First-principles data

Crystal; Case; Functional; Remark; Energy barrier from the adsorbed reactants to the transition state [eV]
α-SiO2 (cristobalite) (101) functionalized with 4.9 NH2 groups per nm²; etch step (*O)3SiF + HF(g) + H2O(g) → (*O)2SiF2 + *OH + H2O(g) (HF breaking the Si-O back bond, with H2O as the proton's relay), simulation cell of 1.63 nm²; HSE06-D3(BJ)//r2SCAN+rVV10; "r2SCAN+rVV10 missed its lab check on barriers; a proton is already shared or passed in the adsorbed state; other bonds change too; the surface is metastable, as it has a lower form"; 1.47